Crystal	Symmetry	lab value	Method	Calculated E_gap [eV]
anhydrous sodium alum (NaAl(SO4)2)	C2/m	-	hybrid DFT (HSE06)	7.80
LiBe2AlS4	I-4	-	DD-r2SCANH	4.90
calcium tantalum oxynitride (CaTaO2N)	Pmc21	CaTaO2N (perovskite, Pnma): optical gap = 2.4 eV (powder, 298 K, diffuse reflectance onset)	DD-r2SCANH with spin-orbit coupling	3.00
ordered In0.5Ga0.5SiS	P21/m	-	hybrid DFT (HSE06)	1.94